First-principles data

Ag5F4I in I4/m
functional: DFT (r2SCAN)
remark: doubtful: two programs disagree under PBEsol
mean bond length between the I site and its 6 nearest neighbours: 2.786 Å